{"compound": "Ca", "system": "(110) film, about 14 Å thick, with Mg for the outermost Ca", "method": "GGA-PBE", "N(E) within ~0.2 eV of E_F [states/eV per atom]": 1.074}
{"compound": "RuNiSi2", "space_group": "P2_1", "method": "GGA-PBEsol", "remark": "doubtful", "G_H [GPa]": 103.7, "VRH-averaged elastic modulus E [GPa]": 270.8, "Poisson's ratio (Voigt–Reuss–Hill average)": 0.305, "polycrystalline longitudinal sound velocity [km/s]": 7.027, "polycrystalline transverse sound velocity [km/s]": 3.720, "elastic-constant Debye temperature T_D [K]": 541.3}
{"compound": "Cs2ZnCl4", "space_group": "P2_1/m", "method": "GGA-PBEsol", "atomic volume [A^3/atom]": 33}
{"compound": "TiWN2", "space_group": "P-6m2", "method": "GGA-PBE", "remark": "doubtful: it includes the strain energy of another functional's geometry", "formation energy from the elements [eV atom⁻¹]": -1.0}
{"compound": "LaYGeI2", "space_group": "R3m", "system": "sheet, 1 layer", "method": "DFT-LDA", "remark": "doubtful", "E_vac − E_VBM [eV]": 4.8}
{"compound": "Sn3S2Se4", "space_group": "Cm", "method": "DFT-LDA", "m_h* (harmonic average over directions) [m_0]": 0.561}
{"compound": "NaAlSi", "space_group": "P4/nmm", "system": "neutral O interstitial, 24-atom cell", "method": "BLYP", "N(E) within ~0.4 eV of E_F [states/eV per atom]": 0.161}
{"compound": "MgSiO3", "space_group": "C2/m", "method": "GGA-PBE", "polycrystalline transverse sound velocity [km/s]": 4.905, "elastic-constant Debye temperature T_D [K]": 741.3, "expt.": "MgSiO3 (enstatite, Pbca): Debye temperature 719 K; MgSiO3 (orthorhombic): transverse speed of sound 4.864 km/s (single crystal, 298 K, Hill average from single-crystal elastic constants, Brillouin scattering)"}